freestanding (111)-oriented Hf₀.₅Zr₀.₅O₂ thin film 2 cation layers thick, cut from the ferroelectric orthorhombic Pca2_1 phase, spontaneous polarization along c, Hf and Zr on alternating atomic planes, 1 F⁻ per 45 Å² added at the positive surface with an equal number of O exchanged for F at the negative one / r2SCAN+rVV10 (remark: not checked against measurements; the k-mesh can miss a band edge) / depth of the bulk conduction band minimum below the vacuum level of the positive polar face 3.25 eV / E_vac − E_CBM(bulk) at the negative polar face 2.71 eV
a free-standing (010) film of 2 cation layers cut from monoclinic (P21/c) HfO2, bare / r2SCAN+rVV10 (remark: not checked against measurements; it may have no barrier to the lower form; only metastable; the k-mesh can miss a band edge) / mean electron affinity χ of the two faces, referenced to the bulk conduction band minimum 2.85 eV
freestanding ZrO₂ membrane with (100) faces and 8 cation layers, derived from the tetragonal P42/nmc polymorph, (a, b, c) = (3.6, 3.6, 5.2) Å for indexing, 2:1 F-for-O exchange on both faces, 2 O replaced per face per 37 Å² cell / r2SCAN+rVV10 (remark: not checked against measurements; the k-mesh can miss a band edge) / mean electron affinity χ of the two faces, referenced to the bulk conduction band minimum 5.24 eV